[DFT-r2SCAN] Ti2VIn (P4/mmm): crystallographic density D_x = 6.23 g/cm3, ΔE vs. competing phases = -29 meV per atom, E_coh per atom = 4.29 eV atom⁻¹, total density of states (TDOS) at E_F = 0.66 per eV per atom
[r²SCAN+U] trirutile-type NiSb2O6: crystallographic density D_x = 6.58 g/cm3, ΔE vs. competing phases = -163 meV per atom
[DFT-r2SCAN] rhombohedral Al2Zn3 (R-3m): crystallographic density D_x = 5.50 g/cm3, ΔE vs. competing phases = 28 meV per atom, E_coh per atom = 2.29 eV atom⁻¹, total density of states (TDOS) at E_F = 0.26 per eV per atom
[r²SCAN+rVV10] hexagonal GaAuMg (P-62m): crystallographic density D_x = 9.23 g/cm3, ΔE vs. competing phases = -35 meV per atom, E_coh per atom = 3.32 eV atom⁻¹, total density of states (TDOS) at E_F = 0.26 per eV per atom
[DFT-PBEsol] tetragonal Nb5Sr2O9 (P4/mmm): crystallographic density D_x = 6.37 g/cm3, ΔE vs. competing phases = 41 meV per atom, total density of states (TDOS) at E_F = 0.17 per eV per atom
[r²SCAN+rVV10] rhombohedral BiAlCdTe (R3m): crystallographic density D_x = 5.98 g/cm3, ΔE vs. competing phases = 12 meV per atom, E_coh per atom = 2.78 eV atom⁻¹
[DFT-r2SCAN] hexagonal AuCaP (P6_3/mmc): crystallographic density D_x = 7.14 g/cm3, ΔE vs. competing phases = -86 meV per atom, E_coh per atom = 3.98 eV atom⁻¹, total density of states (TDOS) at E_F = 0.05 per eV per atom
[r²SCAN+rVV10] tetragonal In5CdLa2 (P4/mmm): crystallographic density D_x = 7.59 g/cm3, ΔE vs. competing phases = 22 meV per atom, E_coh per atom = 3.44 eV atom⁻¹, total density of states (TDOS) at E_F = 0.48 per eV per atom
[r²SCAN+U+rVV10] hexagonal Mo2Cs3Br9 (P6_3/mmc): crystallographic density D_x = 4.63 g/cm3, ΔE vs. competing phases = -71 meV per atom
[r²SCAN+rVV10] tetragonal Rh2SrSb2 (P4/nmm): crystallographic density D_x = 8.17 g/cm3, ΔE vs. competing phases = -16 meV per atom, E_coh per atom = 4.62 eV atom⁻¹, total density of states (TDOS) at E_F = 0.49 per eV per atom
[vdW-DF-cx] orthorhombic Ca2Si: crystallographic density D_x = 2.25 g/cm3, ΔE vs. competing phases = -35 meV per atom [experimental value: density 2.17 g/cm³ (PbCl2 type)]
[DFT-r2SCAN] tetragonal ZnZr2As (P4/nmm): crystallographic density D_x = 6.16 g/cm3, ΔE vs. competing phases = 509 meV per atom, E_coh per atom = 4.30 eV atom⁻¹, total density of states (TDOS) at E_F = 0.83 per eV per atom
[r²SCAN+rVV10] tetragonal TlRbCl4 (I4_1/a): crystallographic density D_x = 3.76 g/cm3, ΔE vs. competing phases = 16 meV per atom, E_coh per atom = 2.83 eV atom⁻¹
[DFT-r2SCAN] trigonal Cs3TlS2O8 (P-3m1): crystallographic density D_x = 4.72 g/cm3, ΔE vs. competing phases = 20 meV per atom, E_coh per atom = 4.17 eV atom⁻¹
[DFT-r2SCAN] MnInAlS4 (I-4): crystallographic density D_x = 3.32 g/cm3, ΔE vs. competing phases = 25 meV per atom, E_coh per atom = 4.04 eV atom⁻¹
[DFT-r2SCAN] rhombohedral Fe3Se8 (R-3): crystallographic density D_x = 5.76 g/cm3, ΔE vs. competing phases = 66 meV per atom, E_coh per atom = 3.31 eV atom⁻¹, total density of states (TDOS) at E_F = 0.35 per eV per atom
[DFT-r2SCAN] trigonal MnMg2F6 (P-31m): crystallographic density D_x = 3.51 g/cm3, ΔE vs. competing phases = 26 meV per atom, E_coh per atom = 4.82 eV atom⁻¹
[DFT-r2SCAN] tetragonal GaZnNi (P4_2/mmc): crystallographic density D_x = 7.28 g/cm3, ΔE vs. competing phases = 42 meV per atom, E_coh per atom = 3.28 eV atom⁻¹, total density of states (TDOS) at E_F = 0.37 per eV per atom
[r²SCAN+rVV10] Pd7InAs2 (I4/mmm): crystallographic density D_x = 10.36 g/cm3, ΔE vs. competing phases = 30 meV per atom, E_coh per atom = 4.45 eV atom⁻¹, total density of states (TDOS) at E_F = 0.38 per eV per atom
[r²SCAN+U+rVV10] orthorhombic CuGeO3: crystallographic density D_x = 5.26 g/cm3, ΔE vs. competing phases = 43 meV per atom [experimental value: density 5.11 g/cm³]
[r²SCAN+rVV10] GaTa4Te4Se4 (F-43m): crystallographic density D_x = 8.31 g/cm3, ΔE vs. competing phases = -5 meV per atom, E_coh per atom = 5.09 eV atom⁻¹, total density of states (TDOS) at E_F = 0.69 per eV per atom
[DFT-r2SCAN] YGa3 (P63/mmc): crystallographic density D_x = 6.44 g/cm3, ΔE vs. competing phases = 9 meV per atom, E_coh per atom = 3.74 eV atom⁻¹, total density of states (TDOS) at E_F = 0.25 per eV per atom
[DFT-r2SCAN] tetragonal Ni4Ca3B4N3 (I4/mmm): crystallographic density D_x = 4.69 g/cm3, ΔE vs. competing phases = 16 meV per atom, E_coh per atom = 5.45 eV atom⁻¹, total density of states (TDOS) at E_F = 0.33 per eV per atom
[HSE06+D3] trigonal Ge2Sb2Te5: crystallographic density D_x = 6.46 g/cm3, ΔE vs. competing phases = 20 meV per atom [experimental value: density 6.441 g/cm³ (trigonal, X-ray density)]
[r²SCAN+rVV10] kesterite ZnAg2SiS4: crystallographic density D_x = 4.44 g/cm3, ΔE vs. competing phases = -13 meV per atom, E_coh per atom = 3.75 eV atom⁻¹ [experimental value: ZnAg2SiS4 (monoclinic, Pc): density 4.366 g/cm³ (calculated from X-ray cell)]
[DFT-r2SCAN] CaCuIn5 (P4/mmm): crystallographic density D_x = 6.81 g/cm3, ΔE vs. competing phases = 33 meV per atom, E_coh per atom = 2.82 eV atom⁻¹, total density of states (TDOS) at E_F = 0.38 per eV per atom
[DFT-r2SCAN] CaGe2 (P-3m1): crystallographic density D_x = 4.46 g/cm3, ΔE vs. competing phases = 25 meV per atom, E_coh per atom = 3.82 eV atom⁻¹, total density of states (TDOS) at E_F = 0.11 per eV per atom
[DFT-r2SCAN] cubic InIrMgLi (F-43m): crystallographic density D_x = 8.59 g/cm3, ΔE vs. competing phases = -61 meV per atom, total density of states (TDOS) at E_F = 0.35 per eV per atom
[DFT-r2SCAN] orthorhombic Nb2SrKO6F (Immm): crystallographic density D_x = 4.27 g/cm3, ΔE vs. competing phases = 1 meV per atom, E_coh per atom = 6.16 eV atom⁻¹
[DFT-PBEsol] cubic V2TiO7 (Pa-3): crystallographic density D_x = 2.75 g/cm3, ΔE vs. competing phases = -27 meV per atom
[r²SCAN+rVV10] cubic Ca4SiP4 (P-43n): crystallographic density D_x = 2.51 g/cm3, ΔE vs. competing phases = -40 meV per atom, E_coh per atom = 4.33 eV atom⁻¹
[DFT-r2SCAN] orthorhombic CdMg2TeSe2 (Cmc2_1): crystallographic density D_x = 4.23 g/cm3, ΔE vs. competing phases = 46 meV per atom, E_coh per atom = 3.10 eV atom⁻¹